DFT results

## a Si dangling bond (backed by two Si and one O) near the interface of Al2O3 on Si(001), 0.6 Å into the Si from interface 1, the upper (001) face of Si against Al2O3, total charge 0, reaction: among the atoms of Si-H + HCl, a step that breaks Si-H and O-H and forms Si-Cl, Al-O and H-H
RPBE results
remark: one path at one site in one model; a more direct path may be much lower; not checked against measurements
energy of the transition state relative to the neutral passivated site alone and HCl in the gas: 1.87 eV